DFT results

At the r2SCAN with spin-orbit coupling level, cubic SrTiO3 shows a split-off energy of the valence edge in r2SCAN of 0.019 eV, a spin splitting at the valence edge in r2SCAN of 0.000 meV, a linear coefficient of the valence edge's spin splitting in r2SCAN of 0.00 eV Å, a share of Rashba's pattern in the valence edge's spins in r2SCAN of 0.00 % and a split-off energy of the conduction edge in r2SCAN of 0.029 eV.
At the r2SCAN with spin-orbit coupling level, CdAlSbTe [R3m] shows a split-off energy of the valence edge in r2SCAN of 0.726 eV, a spin splitting at the valence edge in r2SCAN of 0.000 meV, a linear coefficient of the valence edge's spin splitting in r2SCAN of 0.02 eV Å, a share of Rashba's pattern in the valence edge's spins in r2SCAN of 0.00 % and a spin splitting at the conduction edge in r2SCAN of 0.000 meV.